Computed values

When Bi16CrTi15O56 (space group P-1) is calculated with r2SCAN meta-GGA (remark: the magnetic order is undecided), the largest atomic moment is 1.72 μB and the magnetisation is 0.02 T.